Calculated properties

crystal, symmetry, functional, result
Nd1 Ni2 P2, I4/mmm, r2SCAN, E_form -1.06 eV/atom
lead(II) sulfide, P63/mmc, r2SCAN+rVV10, shortest Pb–S bond length 2.87 Å
LiTiCoGe, F-43m, r2SCAN, mean Bader atomic volume of lithium 2.8 Å3; mean Bader atomic volume of titanium 10.6 Å3; mean Bader atomic volume of cobalt 15.7 Å3; mean Bader atomic volume of germanium 19.2 Å3
Ge1 K1 S2 Se1 Tl1, P-1, r2SCAN+rVV10, ⟨q_Bader⟩(K) 0.84 e; ⟨q_Bader⟩(Tl) 0.59 e; ⟨q_Bader⟩(Ge) 1.29 e; ⟨q_Bader⟩(Se) -0.87 e; ⟨q_Bader⟩(S) -0.92 e
Rh3TlSnS2, R-3m, r2SCAN + SOC, "bandgap (r2SCAN, SOC included) 0.06 eV"
Ni2 Se3 Ta1, P21/m, r2SCAN+rVV10, calculated SOC-corrected band gap 0.00 eV
Cu5 Ga7 Sc1, Imm2, r2SCAN, Sc 3d projected DOS at the Fermi level (states/eV per Sc atom) 0.63; Cu 3d projected DOS at the Fermi level (states/eV per Cu atom) 0.077; Ga 4s projected DOS at the Fermi level (states/eV per Ga atom) 0.070; Ga 4p projected DOS at the Fermi level (states/eV per Ga atom) 0.20
F6 Mn1 Mo1, R-3, r2SCAN+U shifted to the HSE06 gap, calculated absorption edge offset above Eg 0.12 eV; photon energy at which the direct absorption coefficient reaches 10 μm⁻¹ 4.52 eV; α_direct at λ = 589 nm 0.00 per μm; theoretical maximum power conversion efficiency of a 0.5 μm thick solar cell from direct absorption 2.8 %
Ag1 Hf3 Ru2, P4/mmm, r2SCAN, electronic DOS at the Fermi energy 0.43 per eV per atom
Al3 La9 O2, P-3m1, r2SCAN, imaginary dielectric function ε2 (interband only) at 0.5 eV 45; imaginary dielectric function ε2 (interband only) at 0.75 eV 36; imaginary dielectric function ε2 (interband only) at 1 eV 26; imaginary dielectric function ε2 (interband only) at 1.25 eV 24; imaginary dielectric function ε2 (interband only) at 1.5 eV 29; imaginary dielectric function ε2 (interband only) at 2 eV 19
C18H28Br2O2, P-1, r2SCAN+rVV10 shifted to the HSE06 gap, photon energy at which the direct absorption coefficient reaches 1 μm⁻¹ 4.36 eV; calculated absorption edge offset above Eg 0.07 eV; photon energy at which the direct absorption coefficient reaches 10 μm⁻¹ 4.36 eV; α_direct at λ = 589 nm 0.00 per μm; theoretical maximum power conversion efficiency of a 0.5 μm thick solar cell from direct absorption 0.0 %
Br5 I1 Rb2 V1, Imm2, r2SCAN+U+rVV10, n(Rb 4p) per atom summed over filled states 6.0; occupied Rb 4p band center relative to the valence band maximum -9.84 eV; n(V 3d) per atom summed over filled states 3.4; occupied V 3d band center relative to the valence band maximum -2.68 eV; n(I 5p) per atom summed over filled states 5.4; occupied I 5p band center relative to the valence band maximum -1.29 eV